We ran r²SCAN+rVV10 on the 119Sn Mössbauer spectrum of SnIrSe4 (C2/m) and found that its chemical isomer shift of tin relative to SnO₂ or CaSnO₃ is 1.83 mm/s, its Mössbauer quadrupole splitting of tin is 0.62 mm/s, its Vzz at the Sn nucleus is -7.12 ×10²¹ V/m² and its η of the EFG at Sn is 0.52.